- NO adsorbed on the Ir(111) surface precovered with 7.8 × 10^14 Cl atoms/cm², in-plane cell area 1.03 nm²: rev-vdW-DF2 (remark: this method missed its lab check on clean surfaces; the layer rearranges into a higher form than its reference, and a lower one may exist; the search may have missed a lower arrangement of the layer) adsorption energy (negative values indicate binding) -1.92 eV, ΔΔE_ads vs. clean surface (positive = weaker binding) 0.31 eV
- CH3OH on CO-precovered Mo(110) (7.1 CO/nm²), in-plane cell area 1.12 nm²: optB88-vdW//rev-vdW-DF2 (remark: the same calculation in rev-vdW-DF2 missed its lab check on clean surfaces) adsorption energy (negative values indicate binding) -1.30 eV, ΔΔE_ads vs. clean surface (positive = weaker binding) -0.43 eV
- ZrCp(NMe2)3 adsorbed on Si(100)-(2×1), with one F on each dimer atom, adsorbed as the whole molecule, 0.85 per square nanometre: r²SCAN+rVV10 (remark: not checked against measurements; at best metastable, as a reacted form is lower in r2SCAN+rVV10) E_ads (negative for stable adsorption) -1.51 eV
- Ru(CO)5 adsorbed on the Ru(0001) surface precovered with 5.0 × 10^14 O atoms/cm², in-plane cell area 1.59 nm²: optB88-vdW//rev-vdW-DF2 (remark: the same calculation in rev-vdW-DF2 missed its lab check on clean surfaces; a ligand is bound by another atom than usual; an adsorbed state may be short-lived) adsorption energy (negative values indicate binding) -3.41 eV
- Rh(100) with adsorbed SiH3OC(CF3)(CHC(CF3)(O)): r²SCAN+rVV10//rev-vdW-DF2 (remark: the same calculation in rev-vdW-DF2 missed its lab check; some starts fell apart, so it may be short-lived) adsorption energy (negative values indicate binding) -3.39 eV, formation energy against H2O(g), CH4(g), SiH4(g), HF(g) and H2(g) 6.92 eV
- EtSH adsorbed on amorphous Si3N4 with 4.3 F and 4.3 NH per nm², adsorbed as the whole molecule, 0.86 per square nanometre: rev-vdW-DF2//r²SCAN+rVV10 (remark: not checked against measurements; one small patch, and a learned potential made the glass; the surface is metastable, as it has a lower form) E_ads (negative for stable adsorption) -0.53 eV
- Ni(dmap)2 adsorbed on Al/Ni-terminated NiAl(110) precovered with 1.8 CH3CH(CH2)CH3 per nm², 1.64 nm² cell, dmap: 1-dimethylamino-2-propoxide: RPBE//rev-vdW-DF2 (remark: the same calculation in rev-vdW-DF2 missed its lab check on clean surfaces) adsorption energy (negative values indicate binding) -0.04 eV, ΔΔE_ads vs. clean surface (positive = weaker binding) 0.25 eV
- AlClF2 on Al-terminated D0₂₃-ZrAl3(110): optB88-vdW//rev-vdW-DF2 (remark: the same calculation in rev-vdW-DF2 missed its lab check) adsorption energy (negative values indicate binding) -2.34 eV, E_form using solid Al and HCl, HF and H2 gases as references -6.15 eV
- SiHF3 adsorbed on Co/Si-terminated CoSi2(110): optB88-vdW//rev-vdW-DF2 (remark: the same calculation in rev-vdW-DF2 missed its lab check) adsorption energy (negative values indicate binding) -0.29 eV, formation energy referenced to gas-phase HF, SiH4 and H2 -4.36 eV
- Ni(acac)2 adsorbed on Ni/Si-terminated NiSi(010) (axes b < a < c), acac: acetylacetonate: rev-vdW-DF2 (remark: this method missed its lab check) adsorption energy (negative values indicate binding) -3.76 eV, E_form using solid Ni and CH4, H2O and H2 gases as references 7.39 eV
- NH2 on GaAs(110) with every top Ga capped by one OH and every top As capped by one H, adsorbed as the whole molecule, 0.74 per square nanometre: rev-vdW-DF2//r²SCAN+rVV10 (remark: not checked against measurements; the surface is metastable, as it has a lower form; at best metastable, as a reacted form is lower in r2SCAN+rVV10; a bond of the surface opens) E_ads (negative for stable adsorption) -1.22 eV